Simulation summary

We ran r²SCAN on AsBGaSb (space group R3m, No. 160) (under biaxial strain of +1.6% in the (0001) plane) and found that its out-of-plane strain normal to (0001) is -0.502 %.